Calculated properties

formula, space group, system, method, remark, result
one Li atom on free-standing monolayer h-BN with a four-atom hole (one N and its three neighbours) whose 6 rim atoms are replaced by O, -, where it lands, r2SCAN+rVV10, -, Bader charge of Li 0.91 e; Hirshfeld moment of Li 0.22 μB; net spin moment 1 μB; shortest Li-O distance 1.97 Å
Li on Ti's site in amorphous Ti42C17N41, -, mean over sites, r²SCAN, a learned potential made the glass, Bader charge of Li 0.87 e; Bader volume of Li 2.8 Å³; magnetic moment of Li 0.0 μB; distance from Li to its nearest atom 1.97 Å
Ru, P63/mmc, Li on Ru's site at the coherent twin boundary on (10-11), r²SCAN, -, Bader charge of Li (on the tighter site in the fault plane) 0.82 e; distance from Li to its nearest atom (on the tighter site in the fault plane) 2.524 Å; Bader charge of Li (far from the fault) 0.83 e; distance from Li to its nearest atom (far from the fault) 2.655 Å; relaxation volume (far from the fault) -1.2 Å³